First-principles data

[r²SCAN+rVV10] Pm-3m YbIn(111)/Pm-3m NbRh3(111), fit 2: work of separation = 3.32 J/m², shortest distance across = 2.68 Å, contact potential = -0.908 eV
[HSE06 with spin–orbit coupling] interface of In0.0625Ga0.9375As0.6875P0.3125 with In0.5Al0.4375Ga0.0625As0.9375P0.0625 on a (001) GaAs substrate: electron barrier from the first layer into the second = -0.0138 eV, hole barrier from the first layer into the second = 0.00164 eV, calculated first layer's gap = 1.47 eV, calculated second layer's gap = 1.46 eV